Task: estimate the r2SCAN result for the ordered Ba0.5Ca0.5O (001) surface in I4_1/amd, tetragonal (remark: perhaps lowered by a distortion).
Answer: γ_surf 0.56 J/m²